First-principles data

## ScCuZn (No. 63)
PBEsol results
Debye temperature from elastic constants: 354.4 K

## BaNa2S2 (No. 164)
PBE results
Debye temperature from elastic constants: 286.9 K

## ordered InP0.8As0.2 (No. 82)
r2SCAN results
Debye temperature from elastic constants: 291.0 K

## Rb4HgP2 (No. 166)
PBEsol results
Debye temperature from elastic constants: 141.5 K

## ZrFeH2 (Cmcm)
MACE-MPA-0 (machine-learned potential) results
Debye temperature from elastic constants: 442.5 K

## PtAu (No. 166)
PET-MAD-S 1.6 (machine-learned potential) results
Debye temperature from elastic constants: 176.4 K

## Re (No. 225)
PBE results
Debye temperature from elastic constants: 405.0 K
experiment: Re (P63/mmc): Debye temperature = 429 K

## Zn6SSe5 (No. 146)
r2SCAN results
Debye temperature from elastic constants: 288.5 K

## ordered Ge0.1Si0.9 (No. 44)
PET-OMAD-S (machine-learned potential) results
Debye temperature from elastic constants: 522.1 K

## ordered CdS0.5Te0.5 (No. 166)
PBEsol results
Debye temperature from elastic constants: 228.0 K

## HfZrO3Te (Pmm2)
PBEsol results
Debye temperature from elastic constants: 256.3 K

## ScGaAl2N4 (No. 156)
PBEsol results
Debye temperature from elastic constants: 631.1 K

## Ga3Al2Sb2As3 (Imm2)
PET-MAD-S 1.6 (machine-learned potential) results
Debye temperature from elastic constants: 306.9 K

## bcc Fe (Im-3m)
revTPSS results
Debye temperature from elastic constants: 512.8 K
experiment: Debye temperature = 470 K (α)

## CaMgBiF (P4/nmm)
PBEsol results
Debye temperature from elastic constants: 238.3 K

## In2MoO6 (P42/mnm)
r2SCAN results
Debye temperature from elastic constants: 496.6 K